Calculations on the (001) facet of In₃Se₂S₂ (C2/m, #12) (13.3 Å slab) with MS-B86bl yield an electronic DOS in a window of about ±0.2 eV centered on the Fermi energy of 0.203 states/eV per atom. Calculations on the (10-10) facet of Zn₂Sr (P6₃/mmc, #194) (10.0 Å slab) with r²SCAN yield an electronic DOS in a window of about ±0.2 eV centered on the Fermi energy of 0.596 states/eV per atom. Calculations on the (0001) surface of Mg4PdAu2 (R-3m) (21.9 Å film) with HSEsol yield an electronic DOS in a window of about ±0.2 eV centered on the Fermi energy of 0.304 states/eV per atom. With r²SCAN, we obtain for the (100) facet of InPtRh₂ (I4/mmm, #139) (4.0 Å slab) an electronic DOS in a window of about ±0.2 eV centered on the Fermi energy of 1.411 states/eV per atom. With GGA-PBEsol, we obtain for the (010) facet of Cu₂AsSe₂S (Cmc2₁, #36) (3.7 Å slab) (remark: doubtful) an electronic DOS in a window of about ±0.2 eV centered on the Fermi energy of 0.464 states/eV per atom. Calculations on the (110) facet of Ni₅Ti₃ (P4/mmm, #123) (10.8 Å slab) with GGA-PBEsol yield an electronic DOS in a window of about ±0.2 eV centered on the Fermi energy of 0.762 states/eV per atom. Calculations on a (100) film of AlZnZr₂ (thickness ≈ 11 Å, indexed as {110} in the underlying tetragonal cell, Tl substituted for the outermost Al) with HSE12s yield an electronic DOS in a window of about ±0.2 eV centered on the Fermi energy of 0.709 states/eV per atom. Calculations on a (001) film of Rh₃Ti₂ (roughly 8 Å in thickness, outermost Rh sites occupied by Ni) with MS0 yield an electronic DOS in a window of about ±0.2 eV centered on the Fermi energy of 1.116 states/eV per atom. With r²SCAN, we obtain for the (110) surface of ZrAlMoN3 (I4mm) (4.3 Å film) (remark: doubtful) an electronic DOS in a window of about ±0.2 eV centered on the Fermi energy of 0.614 states/eV per atom. With GGA-PBEsol, we obtain for the (100) facet of In₃Pd₄Hf (I4/mmm, #139) (4.6 Å slab) (remark: doubtful) an electronic DOS in a window of about ±0.2 eV centered on the Fermi energy of 0.444 states/eV per atom. Calculations on the (110) facet of SnPdRhHf (F-43m, #216) (9.2 Å slab) with r²SCAN yield an electronic DOS in a window of about ±0.2 eV centered on the Fermi energy of 0.616 states/eV per atom. With rev-vdW-DF2, we obtain for the (110) facet of ZnRhRuTi (P4mm, #99) (8.6 Å slab) an electronic DOS in a window of about ±0.2 eV centered on the Fermi energy of 0.645 states/eV per atom. Calculations on the (0001) facet of Ga₂Mg (P6₃/mmc, #194) (6.8 Å slab) with r2SCAN+SOC (remark: doubtful: the cells may differ in a second way, such as a distortion that only some of them made, so their differences needn't come from the stated change) yield an electronic DOS in a window of about ±0.2 eV centered on the Fermi energy of 0.354 states/eV per atom. Calculations on a (110) film of AuAg6Zn2 (about 11 Å thick (on the ordered crystal's own axes)) with LDA yield an electronic DOS in a window of about ±0.2 eV centered on the Fermi energy of 0.225 states/eV per atom. Calculations on the (110) surface of RuPtNi2Al4 (P4mm) (10.6 Å film) with r²SCAN yield an electronic DOS in a window of about ±0.2 eV centered on the Fermi energy of 0.399 states/eV per atom. Calculations on CuZrGeAs (P4/nmm, #129) with r2SCAN+SOC yield an electronic DOS in a window of about ±0.2 eV centered on the Fermi energy of 0.140 states/eV per atom. Calculations on a (010) film of Pd₃MgP (film thickness ~8 Å, plane indexed on the ordered lattice, Hg replacing the outermost Mg atoms) with GGA-PBEsol yield an electronic DOS in a window of about ±0.2 eV centered on the Fermi energy of 0.567 states/eV per atom. With GGA-PBEsol, we obtain for the (10-10) facet of Sn₂Al₃ZnCa₃ (P-62m, #189) (18.8 Å slab) an electronic DOS in a window of about ±0.2 eV centered on the Fermi energy of 0.420 states/eV per atom. With GGA-PBEsol, we obtain for the (100) facet of Co₂HfB₂ (I4/mmm, #139) (3.4 Å slab) an electronic DOS in a window of about ±0.2 eV centered on the Fermi energy of 1.061 states/eV per atom. Calculations on CoLaSr (Cmcm, #63) with r2SCAN+SOC yield an electronic DOS in a window of about ±0.2 eV centered on the Fermi energy of 1.063 states/eV per atom. With HSE03, we obtain for the (10-10) facet of RuTi₄ (R-3m, #166) (8.9 Å slab) an electronic DOS in a window of about ±0.2 eV centered on the Fermi energy of 0.695 states/eV per atom. Calculations on the (110) facet of Al₄NiRh₂Ru (P4mm, #99) (6.3 Å slab) with HSE yield an electronic DOS in a window of about ±0.2 eV centered on the Fermi energy of 0.265 states/eV per atom. With HSEsol, we obtain for the (110) facet of TiSc₄N₅ (I4/mmm, #139) (4.4 Å slab) an electronic DOS in a window of about ±0.2 eV centered on the Fermi energy of 0.135 states/eV per atom. Calculations on SnCu₂Pd₂ (C2/m, #12) with optB88-vdW yield an electronic DOS in a window of about ±0.2 eV centered on the Fermi energy of 0.380 states/eV per atom. Calculations on the (110) facet of NiIr₄W₅ (P4/mmm, #123) (3.9 Å slab) with GGA-PBEsol (remark: doubtful) yield an electronic DOS in a window of about ±0.2 eV centered on the Fermi energy of 0.883 states/eV per atom. With vdW-DF-C09, we obtain for the (100) facet of Ga₂Nb₂Hf (P4/mbm, #127) (14.0 Å slab) an electronic DOS in a window of about ±0.2 eV centered on the Fermi energy of 0.921 states/eV per atom. With BLYP, we obtain for the (010) surface of Pd2Sn (Pnma) (6.5 Å film) (remark: doubtful) an electronic DOS in a window of about ±0.2 eV centered on the Fermi energy of 0.604 states/eV per atom. With SOGGA, we obtain for the (101) facet of AlNiHf₄ (P4/mcc, #124) (4.1 Å slab) an electronic DOS in a window of about ±0.2 eV centered on the Fermi energy of 1.090 states/eV per atom. Calculations on AlCoY₂ (P4/mmm, #123) with HSE yield an electronic DOS in a window of about ±0.2 eV centered on the Fermi energy of 0.357 states/eV per atom, a degree of spin polarisation around EF of 6.57 % and a maximum local spin moment of 1.765 Bohr magnetons. Calculations on the (110) facet of Al₅RhRu₄ (P4/m, #83) (9.4 Å slab) with HSE yield an electronic DOS in a window of about ±0.2 eV centered on the Fermi energy of 0.442 states/eV per atom. Calculations on the (10-10) facet of Cu₂AgPd₃ (P-3m1, #164) (4.7 Å slab) with HSE (remark: doubtful: the k-mesh, or the interpolation on it, may be too coarse) yield an electronic DOS in a window of about ±0.2 eV centered on the Fermi energy of 0.305 states/eV per atom. With r²SCAN, we obtain for Ga₄Ag₂La₃ (C2/m, #12) an electronic DOS in a window of about ±0.2 eV centered on the Fermi energy of 0.579 states/eV per atom.